We ran r2SCAN+D3(BJ) on rhombohedral C3H12GaN (space group R3m) (remark: doubtful: two programs disagree under rVV10) and found that its lowest Γ-point phonon frequency excluding acoustic modes (imaginary reported as negative) is -34.84 cm⁻¹.

We ran DD-PBE0 on monoclinic Te4SbAs3I4 (space group Cm) and found that its calculated bandgap is 1.16 eV.

We ran HISS on monoclinic Ag2BrI3 (space group Pm) and found that its calculated bandgap is 0.00 eV.

We ran r2SCAN on tetragonal HfPtNi2 (space group P4/mmm) and found that its heat of formation is -0.74 eV per atom.

We ran HSE06 on tetragonal AuAlS2 (space group I4/mcm) (lattice parameters set to InAlS2 values) and found that its lowest Γ-point phonon frequency excluding acoustic modes (imaginary reported as negative) is -171.5 cm⁻¹.

When monoclinic RhPtCu2Te8 (space group C2/m) is calculated with HSE06, the DOS within ~0.4 eV of E_F is 0.313 states/eV per atom and the maximum zone-centre vibrational frequency of the computational cell is 217.9 cm⁻¹.

When trigonal PdTeSe (space group P3m1) is calculated with HISS, the DOS within ~0.2 eV of E_F is 0.283 states/eV per atom and the ⟨v_F⟩ is 6.433 10⁵ m/s.

When Cs2NaAsBr5Cl (space group I4mm) is calculated with r2SCAN, the heat of formation is -1.54 eV per atom.